Calculated properties

reaction RuO(EtCp)* → RuO* + (EtCp)* on Ru(0001) by r2SCAN+rVV10//rev-vdW-DF2 (remark: the same calculation in rev-vdW-DF2 missed its lab check; DFT didn't follow the whole path) => energy barrier for the surface reaction from the adsorbed initial state 1.14 eV
the reaction HCOOH* → COOH* + H* on Mo(110) precovered with 5.3 Br per nm², 1.12 nm² cell by optB88-vdW//rev-vdW-DF2 (remark: the same calculation in rev-vdW-DF2 missed its lab check on clean surfaces' barriers; the layer rearranges into a higher form than its reference, and a lower one may exist; the barrier may be too high, as the path starts above the reactants' lowest state) => energy barrier for the surface reaction from the adsorbed initial state 0.44 eV, reverse barrier height, Eb,rev, from products at infinite separation on the surface 0.96 eV